DFT results

When hexagonal GaN (space group P63/mmc) (P = 1.5 GPa) is calculated with LDA (VWN), the harmonic mean of the directional hole effective masses is 1.575 m0. Experimentally, GaN (wurtzite, P63mc) at ambient pressure has a hole mass of 0.8 m_e.
When monoclinic B6N5P (space group Cm) ((001) biaxial strain, ε = +2.4%) is calculated with GFN1-xTB (tight binding), the harmonic mean of the directional hole effective masses is 0.612 m0, the ΔE vs. the undeformed cell is 17.51 meV per atom and the average in-plane stress (σxx + σyy)/2 (tensile > 0) is 16.22 GPa.
We ran r2SCAN+rVV10 on trigonal WMoSe2Te2 (space group P3m1) (-1.5% biaxial strain in (0001), no Poisson relaxation) and found that its harmonic mean of the directional hole effective masses is 1.065 m0.
When hexagonal ordered W0.5Mo0.5Se2 (space group P-6m2) ((0001) biaxial strain, ε = +1%) is calculated with GFN1-xTB (tight binding), the harmonic mean of the directional hole effective masses is 0.631 m0, the ΔE vs. the undeformed cell is 2.098 meV per atom and the average in-plane stress (σxx + σyy)/2 (tensile > 0) is 1.735 GPa.
We ran PBE+D3 on PbSi4C5 (space group R3m) (+2.4% biaxial strain in the (0001) plane) and found that its harmonic mean of the directional hole effective masses is 0.629 m0, its ΔE vs. the undeformed cell is 19.31 meV per atom and its average in-plane stress (σxx + σyy)/2 (tensile > 0) is 10.43 GPa.
We ran rev-vdW-DF2 on CdAlGaS4 (space group I-4) (-3% biaxial strain in the (110) plane) and found that its harmonic mean of the directional hole effective masses is 0.470 m0, its ΔE vs. the undeformed cell is 10.19 meV per atom and its average in-plane stress (σxx + σyy)/2 (tensile > 0) is -2.521 GPa.
When tetragonal NbOCl3 (space group P42/mnm) is calculated with rev-vdW-DF2, the harmonic mean of the directional hole effective masses is 1.759 m0.
We ran PBE on rhombohedral ordered Sc0.5In0.5N (space group R-3m) and found that its harmonic mean of the directional hole effective masses is 0.418 m0, its Hill shear modulus is 100.1 GPa, its E_VRH is 253.3 GPa, its elastic modulus C11 is 358.0 GPa and its elastic modulus C12 is 104.1 GPa.